Computed values

crystal, case, theory, remark, Arrhenius activation energy of the reaction from the adsorbed state at 250 °C [eV], log10[k(250 °C)/s⁻¹] for the adsorbed precursor state reacting, "decadic logarithm of the reverse reaction rate constant, k in s⁻¹, at 250 °C", "log10 of the forward turnover frequency in s⁻¹ at 250 °C, neglecting the reverse reaction"
"amorphous Si₂N₂O (1.7 NH₂/nm², 3.4 OH/nm², 3.4 NH/nm²)", "reaction PH3 → PH2* + H* (with the H going to the surface's N or O, opening one of the surface's Si-N bonds), 1.18 nm² cell, gas at 10 Pa", transition-state theory on optB88-vdW//r²SCAN+rVV10, r2SCAN+rVV10 missed its lab check on sticking probabilities; its edge-sharing tetrahedra may be unusually reactive; one patch of a glass that a learned potential made; the slab has a lower form, 1.90, -7.1, -0.1, -14.3
amorphous TiO₂ with 4.1 OH/nm², "reaction O-H* + Ru(tmm)(CO)3 → O-Ru(CO)3(tmm·H)* (Ru(tmm)(CO)3 = tricarbonyl(trimethylenemethane)ruthenium), 1.46 nm² cell, gas at 10 Pa", transition-state theory on optB88-vdW//r²SCAN+rVV10, r2SCAN+rVV10 missed its lab check on sticking probabilities; one patch of a glass that a learned potential made, 1.04, 2.3, -0.1, -2.3